compound, symmetry, system, theory, remark, result, measured
monoclinic GaAl2N3, Cm, Cm order with 39% unlike pairs, MS2, doubtful: it includes the strain energy of another functional's geometry, ΔE relative to the Cm ordered structure (44% unlike pairs) -0.117 meV/atom, -
cubic lithium antimonide (Li3Sb), Pm-3m, -, LDA, -, crystallographic density Dx 3.442 g/cm^3; average nearest-neighbour interatomic distance 2.897 Å; unit-cell parameter a 4.097 Å; average nearest-neighbor distance at the 12-coordinate Li site 2.897 Å, Li3Sb (phase not stated): density 3.2 g/cm³ (290 K)